DFT results

At the Stillinger-Weber (force field) level, zinc-blende cadmium(II) selenide shows a Voigt–Reuss–Hill shear modulus of 31.25 GPa, a Hill Young's modulus E_H of 78.48 GPa, an elastic stiffness coefficient c11 of 87.51 GPa, an elastic stiffness coefficient c12 of 36.54 GPa, an elastic stiffness coefficient c44 of 35.82 GPa and a Hill-averaged Poisson ratio of 0.256. Measurements on CdSe (F-43m) find a Young's modulus of 53 GPa (film, on GaSb (211)B substrate, nanoindentation). Measurements on CdSe (P63mc) find a shear modulus of 15.3 GPa and a Poisson's ratio of 0.37.

At the vdW-DF-cx level, a thin (0001)-oriented layer of elemental ruthenium (thickness ≈ 8 Å, Fe substituted for the outermost Ru) shows a calculated bandgap energy of 0.00 eV.

According to r²SCAN, YSc4GaN6 (space group Cmmm, no. 65) has a hole conductivity effective mass (directional harmonic mean) of 0.366 m_e.

At the PBEsol+D3 level, the (11-20) surface of InGaAsSb (space group R3m) (4.4 Å film) shows an electron affinity χ of 3.64 eV.

At the GGA-PBEsol level, Hf2Au (space group I4/mmm) shows a mean density of states in a window of roughly ±0.2 eV centred on E_F of 0.362 states/eV per atom and a mean magnitude of the group velocity on the Fermi surface of 4.945 10⁵ m/s.

According to r²SCAN, neutral H_{i} in auricupride (Cu3Au) (cell size N_atoms = 32) has a max. displacement of host atoms of 0.033 Å.

According to rev-vdW-DF2, a 2D sheet of W2S3Se (space group Pmn2_1, no. 31) (1 monolayer) (remark: doubtful) has an electron affinity χ of 3.71 eV.

At the LDA level, a ZrSiC2(11-20) slab (space group R3m, no. 160) (film thickness 8.2 Å) shows an electron affinity χ of 3.27 eV.

At the HSE06+D3(BJ) level, a lithium indium ditelluride(11-20) slab (space group P3m1, no. 156) (film thickness 6.8 Å) shows an electron affinity χ of 3.95 eV.

According to HSE06@PBE, a Zn2SSe(11-20) slab (space group P3m1, no. 156) (film thickness 7.8 Å) has an ionisation energy of 6.71 eV.

At the LDA level, the (100) surface of CoAuPb4 (space group I422) (10.3 Å film) shows a surface energy of 0.47 J m-2.

According to GGA-PBEsol, a neutral O vacancy (site 2 of 3) in GeSi3O8 (space group Cmmm) (24-atom cell, from the pure elements) (remark: doubtful: it includes the strain energy of another functional's geometry) has a defect formation energy of 5.06 eV.

At the vdW-DF-C09 level, a Hf3TiC2N2(110) slab (space group P4mm, no. 99) (film thickness 4.5 Å) shows a workfunction of 2.72 eV.

At the MACE-MPA-0 (machine-learned potential) level, In4Al3GaO12 (space group R3, no. 146) shows a V/N of 10.8 Å^3/atom.

At the GGA-PBEsol level, BaSr3Sn4O12 (space group Im-3m, no. 229) (remark: doubtful) shows a hole conductivity effective mass (directional harmonic mean) of 0.990 m_e.

At the SevenNet-l3i5 (machine-learned potential) level, neutral V_{Zn} (site 2 of 4) in MgZn2O3 (space group P3m1, no. 156) (36-atom host supercell, chemical potentials taken from the elemental phases) shows a defect formation energy of 5.27 eV.